Formula & System & Method & Remark & O-H bond length (charge state +3) [Å] & Harmonic O-H stretch wavenumber (charge state +3) [cm-1] & Anharmonic O-H stretch wavenumber (charge state +3) [cm-1] & Harmonic O-D stretch wavenumber (charge state +3) [cm-1] & Anharmonic O-D stretch wavenumber (charge state +3) [cm-1] \\
\hline
V_O–H complex near the m-HfO2(001)/a-SiO2 interface & defect depth 0.2 Å from interface 1, host m-HfO2 & r2SCAN & one site in one model; the passivant doesn't stay bonded at the defect; its depth differs with its charge; this method missed its lab check & 0.968 & 3724 & 3553 & 2711 & 2620 \\
an O vacancy with added H near the interface of orthorhombic Hf0.5Zr0.5O2(100) on amorphous SiO2 & 1.8 Å into the orthorhombic Hf0.5Zr0.5O2 from interface 1 & r2SCAN & one site in one model; the passivant doesn't stay bonded at the defect; its depth differs with its charge; this method missed its lab check & 0.975 & 3573 & 3358 & 2601 & 2488 \\